formula, symmetry, case, functional, remark, result
In3Pb, Pm-3m, -, GGA-PBEsol, doubtful, density of states within about 0.2 eV of the Fermi level 0.398 states/eV per atom; mean Fermi velocity 10.32 10⁵ m/s
HfTiSi, I4/mmm, -, r²SCAN, -, volume 17.1 Å³ per atom
BeZn3SeTeS2, #25, -, r²SCAN, -, mean distance from S to its 4 nearest neighbours 2.318 Å
TiMoGe4, #12, -, r²SCAN, -, electron-phonon coupling constant λ 0.308; electrons' mean free path at 300 K 9.403 nm
Ag4Ti2SeSTe4, #8, -, HSE, -, hole mass (harmonic mean over directions) 0.534 m_e
WZnAl2, #139, -, HSE, -, density of states within about 0.2 eV of the Fermi level 0.052 states/eV per atom; shear modulus (Hill average) 121.4 GPa; Young's modulus (Hill average) 291.6 GPa; elastic constant C11 280.2 GPa; elastic constant C12 140.6 GPa; elastic constant C13 65.41 GPa
K2Pd3Te4, #69, -, PET-OMAD-S (machine-learned potential), -, shear modulus (Hill average) 7.47 GPa; Young's modulus (Hill average) 20.00 GPa; highest zone-centre vibration of the computed cell 224.8 cm⁻¹; Poisson's ratio (Hill average) 0.339; longitudinal speed of sound in a polycrystal 2.292 km/s; transverse speed of sound in a polycrystal 1.131 km/s
SrGeCl, #166, -, HSE, -, calculated band gap 0.34 eV
MgBe2ZnS4, P-42m, -, r2SCAN+D3(BJ)-ATM, -, volume 17.4 Å³ per atom
CaRh2Sn2, #69, -, optPBE-vdW, -, density of states within about 0.4 eV of the Fermi level 0.477 states/eV per atom
La2GaNiB2N2, P-4m2, -, MS0, -, volume 13.5 Å³ per atom
Li2LaAgI6, #164, -, DSH, -, calculated smallest direct gap 5.583 eV
Mo2SSeTe2, #160, +2.4% biaxial strain in the (0001) plane, rVV10, -, "mean in-plane stress, positive in tension 3.777 GPa"
Pb4Cd2S3Se3, #12, -, r²SCAN, -, volume 26.0 Å³ per atom
MgScPt, #63, -1.5% biaxial strain in the (001) plane, PET-OMat-S (machine-learned potential), without LO-TO splitting, highest zone-center phonon frequency 366 cm⁻¹
Pd3In2, #164, -, GGA-PBEsol, -, "resistivity times mean free path, ρλ (along c) 11.72 10⁻¹⁶ Ω m²"
Cd2Mg3S3Se2, #44, -, r²SCAN, -, mean electron effective mass 0.22 electron masses
L12 PtNi3, #221, -1% biaxial strain in the (110) plane, r²SCAN, -, lowest optical phonon at the zone centre (negative if imaginary) 153.4 cm⁻¹
CoNi3, R-3m, +1.6% biaxial strain in the (0001) plane, r²SCAN, without LO-TO splitting, highest zone-center phonon frequency 299 cm⁻¹
CaLa2SnO, #123, -, GGA-PBEsol, -, lowest optical phonon at the zone centre (negative if imaginary) 90.41 cm⁻¹
Ti2Ta5W, #5, -, SevenNet-l3i5 (machine-learned potential), -, shear modulus (Hill average) 24.86 GPa; Young's modulus (Hill average) 71.32 GPa; highest zone-centre vibration of the computed cell 213.8 cm⁻¹; energy of mixing from TiW3 and TiTa3 in the Immm structure -23.33 meV/atom; Poisson's ratio (Hill average) 0.434; longitudinal speed of sound in a polycrystal 3.922 km/s
SrAl2Te4, #97, -1.5% biaxial strain in the (001) plane, MACE-MPA-0 (machine-learned potential), -, "energy relative to the unstrained cell 2.124 meV/atom; mean in-plane stress, positive in tension -0.681 GPa"
Ti2FeIr2NiAl2, #115, -, MACE-MPA-0 (machine-learned potential), -, lowest optical phonon at the zone centre (negative if imaginary) 103.4 cm⁻¹
CsIBr2 (cesium dibromoiodate(I)), #166, -, r²SCAN, -, static dielectric constant 8.2